DFT results

compound; case; method; remark; work function [eV]
cobalt dioxide (CoO2); two-dimensional crystal, bilayer, one layer rotated by 180°, O directly above Co; PBE+D3(BJ); -; 7.7
iron(II) bromide (FeBr2); two-dimensional crystal, bilayer, 0° twist, Br atop Fe; rev-vdW-DF2; -; 5.4
tantalum disulfide (TaS2); two-dimensional crystal, bilayer, one layer rotated by 180°, S directly above Ta; rev-vdW-DF2; -; 6.2
MoSTe; sheet, two layers, parallel, Te over a hollow; r²SCAN+rVV10; doubtful; 6.0
VSSe; sheet; LDA; doubtful; 5.7
niobium disulfide (NbS2); two-dimensional crystal; r²SCAN; -; 6.2
HfSeTe; two-dimensional crystal, double layer, interlayer rotation 180°, Te–Te eclipsed across the interface; PBE+rVV10L; doubtful; 4.8
CdSiSeTe2; two-dimensional crystal, double layer, interlayer rotation 180°, Te–Te eclipsed across the interface; LDA; doubtful; 4.8
ScSbSe2Te; two-dimensional crystal, bilayer, one layer rotated by 180°, Te directly above Se; LDA; doubtful; 4.0
TlGaSeTe; two-dimensional crystal, bilayer, one layer rotated by 180°, Te directly above Ga; PBE+D3(BJ); doubtful; 4.5
carbon (C); two-dimensional crystal, parallel-stacked bilayer, C on top of C; LDA; -; 4.6
Pt3Se4Te2; two-dimensional crystal, parallel-stacked bilayer, Se on top of Se; LDA; doubtful; 5.5
GeBi2SeTe3; two-dimensional crystal, bilayer, 0° twist, Se atop Bi; LDA; doubtful; 4.4
GeBi2Te4; two-dimensional crystal, parallel-stacked bilayer, Te on top of Te; PBEsol; doubtful; 4.3
NbSe2; sheet; PBE+D3(BJ); -; 5.5
yttrium monochloride (YCl); two-dimensional crystal, bilayer, one layer rotated by 180°, Cl directly above Y; LDA; -; 5.0
boron antimonide (BSb); two-dimensional crystal, parallel-stacked bilayer, Sb on top of Sb; LDA+SOC; doubtful; 4.6
titanium diselenide (TiSe2); two-dimensional crystal, 2L, θ = 0°, Se aligned over a deeper Se atom; optB88-vdW; -; 5.7
GeGaSbTe4; sheet, two layers, parallel, Te over Sb; LDA; doubtful; 5.1
HfSTe; two-dimensional crystal, bilayer, one layer rotated by 180°, S directly above Te; optB86b-vdW; doubtful; 4.8
Cd2AsBr; sheet, two layers, parallel, Cd over Cd; r²SCAN; doubtful; 4.6
GeSb2Se4; two-dimensional crystal, 2L, θ = 0°, Se aligned over a deeper Se atom; LDA; doubtful; 4.6
CuAl2S4; two-dimensional crystal, 2L, θ = 0°, S aligned over a deeper S atom; PBE+D3(BJ); doubtful; 6.6
GST124 (GeSb2Te4); two-dimensional crystal, 2L, θ = 0°, Te aligned over a deeper Te atom; rev-vdW-DF2; doubtful; 4.4
silicon ditelluride (SiTe2); two-dimensional crystal; PBEsol; -; 4.8
AuInSe2; sheet, two layers, turned 180°, Au over Se; r²SCAN+D3(BJ); doubtful; 4.5
VTe2; sheet, two layers, parallel, Te over a hollow; rev-vdW-DF2; -; 5.2
ScSbSeTe2; two-dimensional crystal, bilayer, one layer rotated by 180°, Te directly above Se; HSE06; doubtful: the step to a band edge, which was taken from another method's bands, may not hold here; 6.1
PbTl2GeTe2; two-dimensional crystal; LDA; doubtful; 5.5
iridium oxide (IrO2); two-dimensional crystal, parallel-stacked bilayer, O on top of O; PBEsol; -; 6.4
ZrTiBr2; sheet; r²SCAN; doubtful; 4.2
Cr2S2Se; two-dimensional crystal, parallel-stacked bilayer, S on top of S; PBE+D3(BJ); -; 5.0